Relaxed structures from a DFT study of the step H2O → OH* + H* (H2O dissociates at a bond to H) on Mo(110), with half a layer of O in threefold hollows (2×1)

They can include metastable forms, forms that only their symmetry keeps from distorting, and reference structures, such as a clean host or a free molecule. Many lattices were held, and may come from another functional. Learned potentials proposed many of the starting structures, and made any amorphous part.

A slab (2 H, 64 Mo and 9 O atoms), relaxed in r2SCAN+rVV10 with the first 32 atoms held:
75
Lattice="10.8912 0 0 -3.6304 10.2683 0 0 0 19" pbc="T T F"
Mo 0.908 1.284 4.75
Mo 3.63 1.284 4.75
Mo 6.353 1.284 4.75
Mo 9.076 1.284 4.75
Mo 0 3.851 4.75
Mo 2.723 3.851 4.75
Mo 5.446 3.851 4.75
Mo 8.168 3.851 4.75
Mo -0.908 6.418 4.75
Mo 1.815 6.418 4.75
Mo 4.538 6.418 4.75
Mo 7.261 6.418 4.75
Mo -1.815 8.985 4.75
Mo 0.908 8.985 4.75
Mo 3.63 8.985 4.75
Mo 6.353 8.985 4.75
Mo 0 0 6.973
Mo 2.723 0 6.973
Mo 5.446 0 6.973
Mo 8.168 0 6.973
Mo -0.908 2.567 6.973
Mo 1.815 2.567 6.973
Mo 4.538 2.567 6.973
Mo 7.261 2.567 6.973
Mo -1.815 5.134 6.973
Mo 0.908 5.134 6.973
Mo 3.63 5.134 6.973
Mo 6.353 5.134 6.973
Mo -2.723 7.701 6.973
Mo 0 7.701 6.973
Mo 2.723 7.701 6.973
Mo 5.446 7.701 6.973
Mo 0.897 1.285 9.224
Mo 3.622 1.304 9.187
Mo 6.35 1.293 9.233
Mo 9.059 1.299 9.16
Mo -0.011 3.848 9.209
Mo 2.7 3.862 9.186
Mo 5.445 3.852 9.232
Mo 8.155 3.865 9.16
Mo -0.913 6.423 9.224
Mo 1.804 6.435 9.195
Mo 7.239 6.435 9.166
Mo -1.823 8.995 9.225
Mo 0.888 9 9.168
Mo 3.628 9 9.23
Mo 6.331 9.005 9.173
Mo 4.523 6.43 9.254
Mo 9.887 2.677 11.35
Mo 5.34 0.024 11.376
Mo 10.771 0.106 11.365
Mo 7.298 2.525 11.426
Mo 1.805 2.553 11.439
Mo 4.445 2.675 11.41
Mo 0.88 5.136 11.441
Mo 6.39 5.102 11.42
Mo 3.56 5.162 11.405
Mo 8.969 5.229 11.351
Mo -0.039 7.718 11.411
Mo 5.457 7.651 11.436
Mo 2.546 7.812 11.419
Mo 8.028 7.777 11.375
Mo 4.562 10.222 11.435
Mo -0.89 10.262 11.44
O 1.292 0.904 12.576
O 6.735 0.897 12.557
H 3.229 3.448 12.583
O 0.399 3.478 12.598
O 5.93 3.469 12.585
O 5.025 6.03 12.6
O -0.54 6.097 12.565
O -1.464 8.643 12.565
O 4.062 8.617 12.591
O 2.341 6.12 12.84
H 2.601 6.093 13.773

A slab (2 H, 64 Mo and 9 O atoms), relaxed in rev-vdW-DF2 with the first 32 atoms held:
75
Lattice="10.8912 0 0 -3.6304 10.2683 0 0 0 19" pbc="T T F"
Mo 0.908 1.284 4.75
Mo 3.63 1.284 4.75
Mo 6.353 1.284 4.75
Mo 9.076 1.284 4.75
Mo 0 3.851 4.75
Mo 2.723 3.851 4.75
Mo 5.446 3.851 4.75
Mo 8.168 3.851 4.75
Mo -0.908 6.418 4.75
Mo 1.815 6.418 4.75
Mo 4.538 6.418 4.75
Mo 7.261 6.418 4.75
Mo -1.815 8.985 4.75
Mo 0.908 8.985 4.75
Mo 3.63 8.985 4.75
Mo 6.353 8.985 4.75
Mo 0 0 6.973
Mo 2.723 0 6.973
Mo 5.446 0 6.973
Mo 8.168 0 6.973
Mo -0.908 2.567 6.973
Mo 1.815 2.567 6.973
Mo 4.538 2.567 6.973
Mo 7.261 2.567 6.973
Mo -1.815 5.134 6.973
Mo 0.908 5.134 6.973
Mo 3.63 5.134 6.973
Mo 6.353 5.134 6.973
Mo -2.723 7.701 6.973
Mo 0 7.701 6.973
Mo 2.723 7.701 6.973
Mo 5.446 7.701 6.973
Mo 0.896 1.286 9.22
Mo 3.62 1.305 9.182
Mo 6.347 1.293 9.231
Mo 9.057 1.3 9.157
Mo -0.011 3.848 9.206
Mo 2.698 3.863 9.182
Mo 5.442 3.853 9.228
Mo 8.153 3.865 9.156
Mo -0.913 6.422 9.221
Mo 1.804 6.435 9.191
Mo 4.521 6.431 9.247
Mo 7.238 6.436 9.162
Mo -1.824 8.996 9.223
Mo 0.888 9.001 9.165
Mo 3.625 9 9.226
Mo 6.329 9.006 9.168
Mo 9.884 2.686 11.347
Mo 8.964 5.236 11.347
Mo 2.73 0.001 11.429
Mo 5.336 0.035 11.373
Mo 10.769 0.114 11.36
Mo 7.292 2.532 11.416
Mo 1.796 2.561 11.43
Mo 4.45 2.672 11.4
Mo 0.873 5.146 11.437
Mo 6.382 5.108 11.409
Mo 3.562 5.173 11.399
Mo -0.049 7.724 11.401
Mo 5.445 7.659 11.422
Mo 2.546 7.814 11.418
Mo 8.024 7.787 11.369
Mo 4.552 10.228 11.422
O 1.295 0.91 12.581
O 6.743 0.902 12.561
O 0.399 3.485 12.603
H 3.225 3.457 12.571
O 5.931 3.472 12.587
O 5.03 6.036 12.604
O -0.542 6.1 12.571
O -1.459 8.647 12.569
O 4.064 8.623 12.595
O 2.332 6.119 12.835
H 2.574 6.085 13.785

A slab (2 H, 64 Mo and 9 O atoms), relaxed in PBEsol with the first 32 atoms held:
75
Lattice="10.8912 0 0 -3.6304 10.2683 0 0 0 19" pbc="T T F"
Mo 0.908 1.284 4.75
Mo 3.63 1.284 4.75
Mo 6.353 1.284 4.75
Mo 9.076 1.284 4.75
Mo 0 3.851 4.75
Mo 2.723 3.851 4.75
Mo 5.446 3.851 4.75
Mo 8.168 3.851 4.75
Mo -0.908 6.418 4.75
Mo 1.815 6.418 4.75
Mo 4.538 6.418 4.75
Mo 7.261 6.418 4.75
Mo -1.815 8.985 4.75
Mo 0.908 8.985 4.75
Mo 3.63 8.985 4.75
Mo 6.353 8.985 4.75
Mo 0 0 6.973
Mo 2.723 0 6.973
Mo 5.446 0 6.973
Mo 8.168 0 6.973
Mo -0.908 2.567 6.973
Mo 1.815 2.567 6.973
Mo 4.538 2.567 6.973
Mo 7.261 2.567 6.973
Mo -1.815 5.134 6.973
Mo 0.908 5.134 6.973
Mo 3.63 5.134 6.973
Mo 6.353 5.134 6.973
Mo -2.723 7.701 6.973
Mo 0 7.701 6.973
Mo 2.723 7.701 6.973
Mo 5.446 7.701 6.973
Mo 9.057 1.301 9.134
Mo 8.154 3.865 9.134
Mo 7.238 6.436 9.139
Mo 0.888 9.001 9.141
Mo 6.33 9.007 9.146
Mo 0.894 1.287 9.192
Mo 3.62 1.305 9.158
Mo 6.347 1.293 9.202
Mo -0.013 3.85 9.179
Mo 2.698 3.863 9.156
Mo 5.442 3.853 9.199
Mo -0.915 6.424 9.195
Mo 1.804 6.436 9.168
Mo 4.521 6.432 9.219
Mo -1.826 8.997 9.196
Mo 3.625 9.002 9.198
Mo 5.342 0.034 11.322
Mo 10.774 0.118 11.309
Mo 4.457 2.676 11.345
Mo 9.891 2.69 11.297
Mo 3.566 5.175 11.346
Mo 8.97 5.242 11.299
Mo 8.031 7.788 11.319
Mo 7.29 2.53 11.367
Mo 1.792 2.557 11.379
Mo 0.868 5.145 11.389
Mo 6.378 5.108 11.36
Mo -0.053 7.723 11.351
Mo 5.441 7.657 11.372
Mo 2.55 7.816 11.368
Mo 4.547 10.225 11.371
Mo -0.904 10.266 11.379
O 1.304 0.905 12.517
O 6.749 0.899 12.496
O 0.407 3.481 12.541
H 3.217 3.473 12.479
O 5.932 3.469 12.521
O 5.029 6.032 12.539
O -0.534 6.099 12.511
O -1.455 8.645 12.506
O 4.067 8.619 12.53
O 2.333 6.119 12.758
H 2.568 6.086 13.708
